{"compound": "SrPtSb", "space_group": "P-6m2", "system": "(11-20) surface, 4.5 Å film", "method": "r2SCAN+SOC", "remark": "doubtful", "density of states N(E) averaged over approximately E_F ± 0.2 eV [states/eV per atom]": 0.710}
{"compound": "Hf5ZrAlAs2", "space_group": "Amm2, #38", "method": "r²SCAN", "mass per unit volume [g cm⁻³]": 10.91, "mean nearest-neighbour distance [angstrom]": 2.771, "lattice parameter a [angstrom]": 3.848, "b-axis lattice constant [angstrom]": 12.62, "unit cell dimension c [angstrom]": 7.274, "mean nearest-neighbour (NN) distance of zirconium for a coordination number of 11 [angstrom]": 3.023}
{"compound": "V5Ga3", "space_group": "I-4m2, #119", "method": "PBEsol", "density of states N(E) averaged over approximately E_F ± 0.4 eV [states/eV per atom]": 0.763}
{"compound": "Mg4Al2Ta2SeN7", "space_group": "Cc, #9", "system": "middle pair", "method": "r²SCAN", "calculated largest energy gap near the Fermi level [eV]": 3.001, "calculated energy gap between occupied and unoccupied states [eV]": 0.000}
{"compound": "Al6N3P2As", "space_group": "Pm, #6", "method": "PBEsol", "density of states N(E) averaged over approximately E_F ± 0.4 eV [states/eV per atom]": 0.052}
{"compound": "Hf2Zr3Sb3", "space_group": "P63/mcm, #193", "method": "rev-vdW-DF2", "density of states N(E) averaged over approximately E_F ± 0.4 eV [states/eV per atom]": 0.842}
{"compound": "Hg2Zn6S5Se3", "space_group": "R3m", "system": "As substituting for Se (site 1 of 3), 1 in 9", "method": "vdW-DF-C09", "remark": "doubtful: it includes the strain energy of another functional's geometry", "energy of substitution [eV]": 2.0}
{"compound": "K2CuO2", "system": "(110)-cut slab, ~11 Å thick, indexed on the ordered crystal's axes, outermost Cu replaced by Co", "method": "r²SCAN", "net spin moment [μB per atom]": 0.4}
{"compound": "AuPd2InSn2", "space_group": "P-3m1", "system": "(11-20) surface, 4.6 Å film", "method": "PBEsol", "density of states N(E) averaged over approximately E_F ± 0.2 eV [states/eV per atom]": 0.533}
{"compound": "Ta4MoCr", "space_group": "P4/mmm", "method": "PBEsol", "density of states N(E) averaged over approximately E_F ± 0.2 eV [states/eV per atom]": 1.017, "polycrystalline shear modulus in the Voigt-Reuss-Hill approximation [GPa]": 55.30, "Young's modulus E in the Hill approximation [GPa]": 153.4, "C11 [GPa]": 362.2, "C12 [GPa]": 156.6, "C13 [GPa]": 164.8}
{"compound": "Pd7InSb2As2", "space_group": "C2/m, #12", "method": "PET-OMAD-S (machine-learned potential)", "formation energy per atom [eV atom⁻¹]": -0.4}
{"compound": "Ba4PbAt4", "space_group": "C2/m, #12", "method": "HSE06", "formation energy per atom [eV atom⁻¹]": -1.7}
{"compound": "θ-TaN", "space_group": "P-6m2", "system": "Lu substituting for Ta, 1 in 18", "method": "PBEsol", "density of states N(E) averaged over approximately E_F ± 0.4 eV [states/eV per atom]": 0.249}
{"compound": "Ti4CoRh", "space_group": "P4/mmm", "method": "r²SCAN", "lattice parameter a [angstrom]": 3.011, "unit cell dimension c [angstrom]": 9.715, "mass per unit volume [g cm⁻³]": 6.661, "mean nearest-neighbour distance [angstrom]": 2.630, "mean nearest-neighbour (NN) distance of cobalt for a coordination number of 8 [angstrom]": 2.592}
{"compound": "Ga7P2As2Sb3", "space_group": "Cm, #8", "system": "neutral Sb-on-P antisite defect (site 2 of 2), 28-atom simulation cell, with respect to the elemental phases", "method": "HSE06", "remark": "doubtful: it includes the strain energy of another functional's geometry", "E_f [eV]": 0.6}
{"compound": "In4NP3", "space_group": "Pmm2, #25", "system": "neutral vacant In site (next to 1 N), supercell size: 32 atoms", "method": "r²SCAN", "maximum change in position of a host atom [angstrom]": 0.792}
{"compound": "Pt7PdGe2Si6", "space_group": "Pm, #6", "system": "neutral Pt self-interstitial, 32-atom simulation cell, with respect to the elemental phases", "method": "r2SCAN+SOC", "remark": "doubtful: it includes the strain energy of another functional's geometry", "E_f [eV]": 1.3}
{"compound": "RhNi3Al4", "space_group": "P4/mmm, #123", "method": "BLYP", "density of states N(E) averaged over approximately E_F ± 0.2 eV [states/eV per atom]": 0.360}
{"compound": "V9Ir", "space_group": "C2/m, #12", "system": "(100) slab, 12.0-Å-thick slab", "method": "LDA", "remark": "doubtful: it includes the strain energy of another functional's geometry", "surface energy [J m-2]": 3.8}
{"compound": "ordered AlP0.25Sb0.75", "space_group": "R3m, #160", "system": "neutral Sb-on-P antisite defect, 32-atom simulation cell, with respect to the elemental phases", "method": "HSE06", "remark": "doubtful: it includes the strain energy of another functional's geometry", "E_f [eV]": 0.4}
{"compound": "W3FeB3", "space_group": "Cmcm", "system": "Mo substituting for W (15-fold site), 1 in 18", "method": "HSE06", "density of states N(E) averaged over approximately E_F ± 0.4 eV [states/eV per atom]": 0.376}
{"compound": "rock-salt SnSe", "space_group": "Fm-3m", "system": "Ir substituting for Sn, 1 in 16", "method": "r²SCAN", "remark": "doubtful: the moment doesn't fit the electron count, so bands are partly filled on this k-mesh", "calculated energy gap between occupied and unoccupied states [eV]": 0.000}
{"compound": "Ba2Zr3O8", "space_group": "C2/m", "method": "PBEsol", "formation energy per atom [eV atom⁻¹]": -3.3}
{"compound": "AgBC4PN3", "space_group": "R3m, #160", "method": "r²SCAN", "formation energy per atom [eV atom⁻¹]": 0.4}